First-principles data

TlCdInBr6(11-20) [P312], 7.0 Å thick film / DFT-PBEsol / ionisation energy: 7.00 eV
Rb2Co2NiS4(110) [Fmmm], 9.8 Å thick film / HSE12s / ionisation energy: 4.31 eV
K2NiF4-type dicalcium silicate(001) [I4/mmm], 17.4 Å thick film / HISS / ionisation energy: 5.36 eV
CaS2O6, isolated sheet / DFT-PBEsol / ionisation energy: 8.27 eV
SnGe(001) [P21], slab thickness 15.1 Å, H-passivated / DFT-PBEsol / ionisation energy: 4.80 eV
LaSeCl [Pnma], (100) surface, 18.8 Å film / HISS / ionisation energy: 6.62 eV
SrPS4 [P-1], (110) surface, 10.8 Å film / HSE12 / ionisation energy: 6.89 eV
In4P3As(11-20) [R3m], 4.2 Å thick film / hybrid DFT (HSE06) / ionisation energy: 5.74 eV
strontium metavanadate (SrV2O6) [C2/m], (010)-oriented surface, 5.4 Å thick film / hybrid DFT (HSE06) / ionisation energy: 7.54 eV
In4GaP4As(100) [Imm2], 4.1 Å thick film / DFT-PBEsol / ionisation energy: 5.17 eV
KAuSe(010) [Cmcm], 4.1 Å thick film / WC / ionisation energy: 4.03 eV
H2Cd2O3 [P-3m1], isolated sheet, 1L / r²SCAN+D3(BJ) / ionisation energy: 4.01 eV